DFT results

When BaCo$_{2}$Si (#194) is calculated with MACE-MPA-0 (machine-learned potential) (remark: without LO-TO splitting), the highest-frequency Γ mode without LO–TO splitting is 367 1/cm.
When At$_{2}$Mg (#122) is calculated with HISS (remark: without LO-TO splitting), the highest-frequency Γ mode without LO–TO splitting is 252 1/cm.